Ca2ScSe3 [Immm, orthorhombic] by HSE06 hybrid DFT => formation energy -2.0 eV per atom
Ag2IrNiCu2Al2 [P-4m2, tetragonal] by DFT (PBEsol) => formation energy -0.1 eV per atom
Pt8Ag [I4/mmm, tetragonal] by BEEF-vdW => formation energy 0.0 eV per atom
RuRhAl2 [P4/mmm, tetragonal] by DFT-LDA => formation energy -0.9 eV per atom
Ta2Nb2VN5 [P-6m2] by DFT (PBEsol) => formation energy -1.3 eV per atom
Ti6InGa [P-6m2, hexagonal] by HSE06 hybrid DFT => formation energy -0.2 eV per atom
Pb3SnSeS3 [Cm] by PET-OMat-S (machine-learned potential) => formation energy -0.5 eV per atom
Mg2MnHgTe4 [P3m1] by HSE06 hybrid DFT (remark: not the ground state) => formation energy -0.8 eV per atom
CsLiCdS2 [P3m1, trigonal] by PET-MAD-S 1.6 (machine-learned potential) => formation energy -1.2 eV per atom
Ag2NaInBr4 [P2/m, monoclinic] by HSE06 hybrid DFT => formation energy -0.9 eV per atom
BaRuNiGe2 [I-4m2] by SevenNet-0 (machine-learned potential) (remark: doubtful: it relaxed to a cell whose proportions differ from the given one's by over 8%) => formation energy -0.5 eV per atom
CoPdZn2N [P4/mmm, tetragonal] by HSE06 hybrid DFT => formation energy 0.1 eV per atom
Ba3Bi2 [R-3, rhombohedral] by DFT-LDA (remark: doubtful: it includes the strain energy of another functional's geometry) => formation energy -1.0 eV per atom
W2Sn2SSe7 [P3m1, trigonal] by HSE06 hybrid DFT (remark: doubtful: it includes the strain energy of another functional's geometry) => formation energy -0.2 eV per atom
Ta3NbMo3Pt [Pmmm, orthorhombic] by DFT (PBEsol) => formation energy -0.3 eV per atom
TaWAl [Fmm2, orthorhombic] by HSE06 hybrid DFT => formation energy -0.1 eV per atom
HfNb2Mo3 [P4/mmm, tetragonal] by PET-OMAD-S (machine-learned potential) => formation energy -0.1 eV per atom
NbRuGe [P-6m2, hexagonal] by SCAN => formation energy -0.5 eV per atom
Pb2CdSnTe4 [P2/m] by DFT-LDA => formation energy -0.3 eV per atom
Hf4NbWAl6 [C2/m, monoclinic] by r2SCAN meta-GGA => formation energy -0.3 eV per atom
ZrTiGe [P-62m] by TM (remark: doubtful: it includes the strain energy of another functional's geometry) => formation energy -0.9 eV per atom
BaMgPH [P3m1, trigonal] by r2SCAN meta-GGA => formation energy -1.0 eV per atom
TiNb2Sb [Ama2, orthorhombic] by DFT-LDA (remark: doubtful: it includes the strain energy of another functional's geometry) => formation energy -0.4 eV per atom
Cu2InGaS4 [I-4, tetragonal] by HSE06 hybrid DFT => formation energy -0.7 eV per atom
K2NaTa3O9 [P-3m1, trigonal] by HSE06 hybrid DFT => formation energy -2.7 eV per atom
Al4PAsSb2 [P-4m2, tetragonal] by r2SCAN meta-GGA => formation energy -0.4 eV per atom
MgY3GaSi [I4/mmm, tetragonal] by MS-B86bl => formation energy -0.4 eV per atom
SrPbSn2O6 [Imm2] by SCAN (remark: doubtful: it includes the strain energy of another functional's geometry) => formation energy -2.1 eV per atom
Pt3Hg2 [P-3m1, trigonal] by r2SCAN meta-GGA => formation energy 0.1 eV per atom
K2TeCl4 [I4/mmm, tetragonal] by HSE06 hybrid DFT => formation energy -1.4 eV per atom
Zn4CuGaAs [P4/mmm] by optB88-vdW (remark: doubtful: it includes the strain energy of another functional's geometry) => formation energy 0.1 eV per atom
ZrAlB4 [Pmmm], 1 + 1 superlattice by r2SCAN meta-GGA => formation energy -0.5 eV per atom